## In2O3 in the amorphous state, In atom (neighbours O at 2.07, 2.07, 2.15, 2.15 and 2.29 Å; nearest metal In at 3.24 Å; 2.43 Å from the defect) at an O vacancy (charge +2; the missing O was bonded to 3 In; nearest metals In at 2.4 Å, In at 2.6 Å, In at 2.8 Å, In at 3.8 Å and In at 3.9 Å)
r2SCAN meta-GGA results
remark: such values missed their lab check, which had only other elements; a learned potential made the glass
C_Q(¹¹⁵In): -282 MHz
EFG tensor asymmetry: 0.76

## alpha-aluminum(III) oxide, interstitial copper (Cu_i), charge 0, spin 1/2, about C1 symmetry, nucleus: O with 4 Al at 1.87 to 2.00 Å, 1.89 Å from the atom with the most spin
HSE06 hybrid DFT results
remark: this charge is never the stable one
l = 1 component of the spin population in the atom's PAW sphere: 0.009 electrons

## gas-phase reaction RhO2 → Rh + O2
RPBE//PBE0-D3(BJ) results
remark: not checked against measurements; spin-orbit coupling is treated only roughly; a ground state's spin is unsure
heat of reaction, ΔH, at 298 K: 372.5 kJ mol⁻¹

## gaseous SnF3(OH)
PBE0-D3(BJ) results
permanent dipole moment: 2.29 D
HOMO energy, E_HOMO: -10.49 eV
calculated H-L gap: 7.41 eV
E_ZPE: 50.1 kJ mol⁻¹
S° at T = 298 K: 359 J/(mol K)
calculated harmonic wavenumber of the strongest IR absorption band: 670 cm-1

## XeF2 adsorbed on β-Si3N4(0001) with 6.0 F and 6.0 NH per nm², coverage 0.67 per nm², reacted: split into Xe (unbound) and 2 × F (on Si), 2 Xe-F bonds opened
r²SCAN+rVV10 results
remark: not checked against measurements; other products may be lower
reactive adsorption energy from the gas (negative if exothermic): -0.95 eV

## 2×1-reconstructed Si(001) with rebonded SB steps, otherwise H-terminated, reaction SiH2Cl2(g) → SiHCl2* + H* (dissociative adsorption) at two neighbouring rebonded atoms at a step's foot (bare Si and bare Si), periodic surface cell, 4.73 nm²
HSE06-D3(BJ)//r²SCAN+rVV10 results
remark: r2SCAN+rVV10 missed its lab check on barriers; a barrierless path may exist
activation barrier from the adsorbed state: 0.02 eV
saddle-point energy relative to the separated reactants: -0.50 eV
reverse activation energy: 2.36 eV
overall energy barrier (largest rise from any state to a later one): 0.02 eV

## hydroxylated m-HfO2(-111) with 2.3 terminal and 2.3 bridging OH groups per nm², band of the skeletal bend at C bonded to C and two O (mixed with the skeletal bend at C bonded to C and three F; the lower in wavenumber of 2 such; one mode per cell) at the reacting site after the step OH* + CF3COOH → O2CCF3* + H2O, supercell cross-section 1.3 nm²
r²SCAN+rVV10 results
remark: such values missed their lab check in r2SCAN+rVV10; the product may have lower forms
harmonic vibrational frequency: 800 cm-1
harmonic wavenumber ν̃ of the deuterated analogue (D instead of H): 798 cm-1

## 3-atom W cluster on bare NiSi(010), in the setting Pnma, whose b is the shortest axis, most stable structure found, including reactions with the surface
RPBE results
remark: the same calculation in r2SCAN+rVV10 missed its lab check; may include a change of the surface itself; it reacts with the surface, and a lower structure may well be missing; the thin slab distorts; the surface is metastable, as it has a lower form
binding energy per atom relative to isolated adatoms (positive = bound): 0.59 eV
E_f/atom, referenced to the bulk metal: 0.74 eV
mean adsorption energy per atom relative to free atoms (positive = exothermic): 6.92 eV

## I elimination from adsorbed cyclo[CH(SiI2)CHCHCHCH] to adsorbed cyclo[CH(SiI)CHCHCHCH] plus adsorbed I on the Si-terminated Mo3Si(110) surface
rev-vdW-DF2 results
remark: not checked against measurements
reaction energy with each species adsorbed separately: 0.18 eV

## dissociation of adsorbed SiBr2I into SiBrI* and Br* on Si-terminated NbSi2(10-12)
r²SCAN+rVV10//rev-vdW-DF2 results
remark: the same calculation in rev-vdW-DF2 missed its lab check
forward activation barrier from the adsorbed reactant: 0.26 eV

## gas-phase abstraction Ru(chd)(CO)3 + NH2 → Ru(cyclo[CH2CHCHCHCHCH])(CO)3 + NH3, chd: 1,3-cyclohexadiene
PW6B95-D3(BJ)//ωB97X-D3(BJ) results
remark: the same calculation in ωB97M-V missed its lab check on activation energies
enthalpy of the doublet transition state relative to the separated reactants at 298 K: 5.4 kJ mol⁻¹

## gas-phase reaction WO2F2 → WOF2 + O
r²SCAN-D4//PBE0-D3(BJ) results
remark: not checked against measurements
heat of reaction, ΔH, at 298 K: 710.1 kJ mol⁻¹

## Sn-substituted Pca2₁ HfO2, 6.25% of cation sites, (111) layer strained biaxially by -2%, random alloy modelled by a single Hf30Sn2O64 SQS, no domain walls, long axis as 1 and polarization direction as 3, fluorite taken as the nonpolar reference
r²SCAN+rVV10 results
remark: not checked against measurements
d33,eff of a clamped film along the film normal: -2.52 pm/V

## gaseous TiCp⁻, triplet, anion of: (cyclopentadienyl)titanium
ωB97M-V//ωB97X-D3(BJ) results
remark: a ground state's spin is unsure
electronic energy difference E(quintet) − E(triplet): 0.36 eV

## TiSi2 in Fddd, Sn on Si's site at the stacking fault on (001), with a shift of 1/4[110], axes b < a < c
RPBE on r²SCAN geometries results
remark: not checked against measurements
segregation energy at the site closest to the fault plane (negative = bound): -0.104 eV

## solid Zr(C5H4SiMe3)(C7H7) (C5H4SiMe3 has SMILES C[Si](C)(C)c1cc[cH-]c1, C7H7 has SMILES C1=CC=C[CH-]C=C1), 4 formula units per primitive cell of the P21/c molecular crystal
rev-vdW-DF2 results
mean r(Zr–C): 2.416 Å
closest intermolecular C···H contact: 2.57 Å
closest approach of hydrogen atoms in different molecules: 2.24 Å
closest approach of carbon atoms in different molecules: 3.48 Å

## amorphous phase of In-Ga-Zn-O with 2:2:1 cation stoichiometry, O atom (bonded to 3 In and 1 Ga at 1.93 to 2.30 Å), melt-quench model no. 1, without defects
r2SCAN meta-GGA results
remark: such values missed their lab check; a learned potential made the glass
¹⁷O quadrupolar coupling constant C_Q: -3.24 MHz
EFG tensor asymmetry: 0.76

## amorphous Al2O3/amorphous InGaZnO4 heterostructure, In atom (bonded to 3 O at 2.11 to 2.31 Å and 1 Al at 2.87 Å; 2.0 Å from the defect's centre; 0.9 Å into the amorphous InGaZnO4 from the interface) at an O vacancy (charge 0; 0.4 Å into the amorphous Al2O3 from the interface) in a stack
r²SCAN ΔSCF on HSE06 geometries results
remark: atoms' shifts narrowly missed their lab check; one small model of the interface; includes a wider rearrangement of the stack
ΔBE(In 3d) vs. the interior mean of defect-free amorphous InGaZnO4: -0.19 eV

## aqueous oxidation of the Si-Si bond of SiH(OSiH3)(SiH3)-SiH3 (a cluster model of silicon's native oxide) by peracetic acid, 3 extra explicit H2O, [etchant] = 1 M, multistep oxidation pathway
ωB97M-V/C-PCM//B3LYP-D4 results
remark: this method missed its lab check
activation free energy at 25 °C (largest rise from the reactants or any earlier minimum): 103.4 kJ mol⁻¹
log10 k (Eyring, per bond, k in s⁻¹, 25 °C, 1 M etchant): -5.3

## SiGe (F-43m) with Bi on 0.926% of the Ge sites (2.2×10²⁰ cm⁻³), ordered alloy, periodic array of neutral dopants, at the undoped r2SCAN lattice, no spin-orbit coupling
TASK on r²SCAN geometries results
remark: the same calculation in HSE06 missed its lab check
calculated bandgap shift of the undoped host with the same number of added electrons and a uniform compensating background: -0.008 eV
Drude effective mass of the pure host with as many conduction electrons on a homogeneous positive background: 0.306 m_e
unscreened plasma energy ħω_p of the undoped host at the same electron density in jellium: 0.989 eV

## the gas-phase dissociation ZnH(NMe2)⁺ → Zn(NMe2) + H⁺
ωB97M-V//ωB97X-D3(BJ) results
remark: not checked against measurements
D(0 K): 9.43 eV

## V_O + N near the interface of a-HfO2 on a-In2O3, 2.4 Å from interface 1 on the amorphous In2O3 side
HSE06 hybrid DFT results
remark: one site in one model; this method missed its lab check
isotropic hyperfine coupling constant A_iso of the 14N nucleus with the most spin density, charge state +4: 47.3 MHz

## pristine TiN(100), reaction Ru(dmbd)(CO)3 → Ru(CO)3* + dmbd* (Ru(dmbd)(CO)3 = tricarbonyl(2,3-dimethylbutadiene)ruthenium) at a full inhibitor layer of acetylacetone (enol) (bound by Hacac → C5H7O2* + ½ H2; 3.4 per nm²), less one molecule per cell,, surface cell area 1.78 nm², p = 10 Pa
transition-state theory on rev-vdW-DF2//r²SCAN+rVV10 results
remark: not checked against measurements; from a constrained structure, not a true saddle; its electronic state is in doubt; the final products' energy is unknown; with estimated vibrations
log10 of the site-normalised net rate (s⁻¹) at 150 °C, parallel reactions not considered: -34.7
log10 of the site-normalised net rate (s⁻¹) at 250 °C, parallel reactions not considered: -28.7
log10 of the site-normalised net rate (s⁻¹) at 350 °C, parallel reactions not considered: -24.6

## bare WC(0001), ending in W, etch step XeF2(g) → F (on 1 W) + XeF (on 3 W) (XeF2 breaking its Xe-F bond), 0.88 nm^2 surface supercell
r²SCAN+rVV10 results
remark: not checked against measurements; no saddle was found
forward activation energy, relative to the initial state (IS): 0.00 eV